Calculated properties

Nb (Im-3m), suspended (110)-oriented film, 0.7 nm in thickness,, 3 atomic layers, with 6.4 N atoms/nm² adsorbed in an ordered layer on the top face by RPBE on rescaled r2SCAN geometries (remark: not checked against measurements) → adsorption energy per N atom (against ½ N2, negative if bound, without zero-point energy) -1.57 eV